Computed values

With r2SCANh, we obtain for C4H5BrN2O in P-1 ((001) plane strained biaxially by -3%, remaining dimensions unchanged) a calculated smallest valence-to-conduction band gap at the same k-point of 4.926 eV.
With DFT-HSE06, we obtain for Mg2AgBr5 in Cmcm a calculated smallest valence-to-conduction band gap at the same k-point of 3.766 eV.
Calculations on C8H6I4 in P-1 (external pressure of 1.5 GPa) with HSE06+D3(BJ) yield a calculated smallest valence-to-conduction band gap at the same k-point of 3.394 eV and a direction-averaged hole mass m_h (harmonic mean) of 0.881 mₑ.
Calculations on NaInAsH in P63mc with r2SCAN-L yield a calculated smallest valence-to-conduction band gap at the same k-point of 1.231 eV.
Calculations on GaBAs2 in Pmc21 with GW (G₀W₀@r2SCAN) yield a calculated smallest valence-to-conduction band gap at the same k-point of 1.034 eV.
With HSE06+D3, we obtain for C6H11NO2 in Pna21 a calculated smallest valence-to-conduction band gap at the same k-point of 6.606 eV and a direction-averaged hole mass m_h (harmonic mean) of 1.994 mₑ.
With r2SCAN+rVV10, we obtain for Au3PSe4 in Pmn21 a calculated smallest valence-to-conduction band gap at the same k-point of 0.732 eV.
With DFT-HSE06, we obtain for Ag2Al2S3Te in C2 (uniaxial strain ε = +0.8% along [001]) a calculated smallest valence-to-conduction band gap at the same k-point of 2.659 eV, a strain energy per atom of 0.175 meV atom⁻¹ and a tension-positive uniaxial stress of 0.308 GPa.
Calculations on LiCuZnHfS4 in P222 (+2% axial strain along [010] at fixed cross-section) with DFT-HSE06 yield a calculated smallest valence-to-conduction band gap at the same k-point of 2.683 eV, a direction-averaged hole mass m_h (harmonic mean) of 1.393 mₑ, a strain energy per atom of 1.420 meV atom⁻¹ and a tension-positive uniaxial stress of 1.305 GPa.
With DFT-HSE06, we obtain for PbCdSe2 in C2/m a calculated smallest valence-to-conduction band gap at the same k-point of 1.731 eV.
With DFT-HSE06, we obtain for ordered KBr0.5I0.5 in P4/mmm a calculated smallest valence-to-conduction band gap at the same k-point of 5.081 eV and a direction-averaged hole mass m_h (harmonic mean) of 1.204 mₑ.
Experimentally, unstrained ZnSnO3 (R3c) has a band gap of 3.4 eV. With WC, we obtain for LiNbO3-type zinc metastannate in R3c (+3.6% axial strain along [1-100] at fixed cross-section) a calculated smallest valence-to-conduction band gap at the same k-point of 1.078 eV.
Calculations on YAlCO in R-3m (-1.6% uniaxial strain along [11-20]) with DFT-HSE06 yield a calculated smallest valence-to-conduction band gap at the same k-point of 1.922 eV.
With DFT-PBEsol, we obtain for Li4Hf2Se5S in Pm a calculated smallest valence-to-conduction band gap at the same k-point of 0.841 eV.
Calculations on BaSrZr2As4O16 in C2/m ([010], [001] shear strain component = +1.2%) with revPBE0 yield a calculated smallest valence-to-conduction band gap at the same k-point of 6.320 eV.
With TPSSh, we obtain for Bi3SbSeTe5 in R3m (external pressure of 0.5 GPa) a calculated smallest valence-to-conduction band gap at the same k-point of 0.723 eV.
Calculations on ordered ZnSe0.2Te0.8 in Cm (+3% axial strain along [001] at fixed cross-section) with DFT-PBEsol yield a calculated smallest valence-to-conduction band gap at the same k-point of 0.887 eV.
Calculations on ilmenite-type zinc metagermanate in R-3 ([1-100], [0001] shear strain component = +1.5%) with DFT-r2SCAN yield a calculated smallest valence-to-conduction band gap at the same k-point of 3.271 eV.
Calculations on C5H5FIN in P21/m with HSE06+D3 yield a calculated smallest valence-to-conduction band gap at the same k-point of 3.056 eV.
Calculations on Sc3Ga3WO12 in R3 (lattice fixed to that of Sc3In3WO12) with GW (G₀W₀@r2SCAN) yield a calculated smallest valence-to-conduction band gap at the same k-point of 4.951 eV.
Calculations on HgScAlSe2Te2 in C2 (lattice fixed to that of HgAlGaSe2Te2) with GW (G₀W₀@r2SCAN) yield a calculated smallest valence-to-conduction band gap at the same k-point of 2.142 eV.
With DFT-HSE06, we obtain for LiNCO in R-3 a calculated smallest valence-to-conduction band gap at the same k-point of 6.574 eV.
Calculations on Ba2Ni3O8 in C2/m with BLYP yield a calculated smallest valence-to-conduction band gap at the same k-point of 0.505 eV.
With evGW0@r2SCAN, we obtain for CuSc4AlTe8 in P-42m a calculated smallest valence-to-conduction band gap at the same k-point of 1.950 eV.
With MN15, we obtain for CdGeTeO6 in P312 a calculated smallest valence-to-conduction band gap at the same k-point of 6.286 eV.
Calculations on Cs2RbCd12As9 in Cmmm with DFT-PBEsol (remark: doubtful: the gap is so narrow that the bands may be crossed or inverted) yield a calculated smallest valence-to-conduction band gap at the same k-point of 0.100 eV.
With DFT-HSE06, we obtain for Ge6HfSe8 in R-3 a calculated smallest valence-to-conduction band gap at the same k-point of 1.806 eV.
Calculations on Al2SeSCl2 in Pm (uniaxial strain ε = +1.2% along [010]) with TASK yield a calculated smallest valence-to-conduction band gap at the same k-point of 5.185 eV.
Calculations on ordered ZnS0.5Se0.5 in P-4m2 with GW (G₀W₀@PBE) yield a calculated smallest valence-to-conduction band gap at the same k-point of 2.650 eV.
With HISS, we obtain for carbon diselenide in Cmce a calculated smallest valence-to-conduction band gap at the same k-point of 3.493 eV.
Experiment gives unstrained Cu2CdGeS4 (orthorhombic, Pmn21) a band gap of 2.05 eV. With sX-LDA, we obtain for wurtzite-stannite copper cadmium germanium sulfide (uniaxial strain ε = +0.8% along [001]) a calculated smallest valence-to-conduction band gap at the same k-point of 1.796 eV.
With MN15, we obtain for LuGa2Al4P7 in Imm2 (external pressure of 2 GPa) a calculated smallest valence-to-conduction band gap at the same k-point of 3.286 eV.